Simulation summary

clean GaN(101̄0) surface, O atom (bonded to N and Ga of the surface) of adsorbed atomic O, 1.01 nm⁻² coverage / r²SCAN+rVV10 / d(O–N_surf) 1.52 Å / d(O–Ga_surf) 1.83 Å / height above the topmost non-hydrogen atom of the adsorbate-free surface 1.2 Å
bare Cu(111) slab, O atom (in NO2; bonded to N, and to Cu of the surface; one of 2 alike) of reacted HNO3 (split into NO2 (on Cu) and OH (on Cu)), 1.14 nm⁻² coverage / r²SCAN+rVV10 (remark: other products may be lower) / O-N bond distance 1.25 Å / d(O–Cu_surf) 2.00 Å / height above the topmost non-hydrogen atom of the adsorbate-free surface 2.0 Å